DFT results

Crystal & Case & Theory & Remark & Result \\
\hline
Sr$_{3}$Ti$_{2}$O$_{7}$ in the Ruddlesden-Popper structure with 2 substitutional Pb on the Sr sublattice per 2-formula-unit cell & lowest arrangement found, stress-free, space group P-1, the ideal Ruddlesden-Popper cell's axes a ≤ b, single domain at 0 K and fixed strain & LDA & the same calculation in r2SCAN+rVV10 missed its lab check & effective k value along a over ±1 MV/cm 118; induced polarization along the a axis at E = 1 MV/cm 10.39 μC/cm2; dielectric energy density under a field of 1 MV/cm applied along a 4.84 J/cm³ \\
anatase polymorph of TiO$_{2}$ with 4 In and 4 Ta incorporated substitutionally at Ti sites for every 8 formula units & lowest arrangement found, stress-free, space group P2/c, the ideal anatase cell's axes a ≤ b, single domain at 0 K and fixed strain & PBEsol & the same calculation in r2SCAN+rVV10 missed its lab check & effective k value along b over ±1 MV/cm 12.7; induced dipole moment per unit volume along b in a 1 MV/cm field 1.03 μC/cm2; stored energy density at 1 MV/cm along the b axis 0.52 J/cm³ \\
rutile-structured TiO$_{2}$ & (111) film strained 50% of the way to the lattice of SnO2, space group Cc, the ideal rutile cell's axes a ≤ b, single domain at 0 K and fixed strain & r2SCAN+rVV10 with PBEsol's Born charges and ε∞ & this method missed its lab check; the cell is polar, so this may be a frozen ferroelectric's response; undoped rutile TiO2 comes out much too soft & out-of-plane differential permittivity averaged over fields from −1 to +1 MV/cm 246; electric-field-induced polarisation at 1 MV/cm along the stiffer of the two film-normal directions 18.04 μC/cm2; electrostatic energy density stored at 1 MV/cm in the dielectrically stiffer direction along the film normal 8.18 J/cm³ \\
periodic stack of TiO$_{2}$ and ZrO$_{2}$ (110) layers sharing one rutile lattice & 1 and 3 cation planes in turn, stress-free, space group Pm, the ideal rutile cell's axes a ≤ b, single domain at 0 K and fixed strain & r2SCAN+rVV10 with PBEsol's Born charges and ε∞ & this method missed its lab check; the cell is polar, so this may be a frozen ferroelectric's response; undoped rutile TiO2 comes out much too soft & k value normal to the layers between fields of ±1 MV/cm 39.0; field-induced out-of-plane polarization at 1 MV/cm 3.37 μC/cm2; energy-storage density W at E = 1 MV/cm (E ⊥ layers) 1.67 J/cm³ \\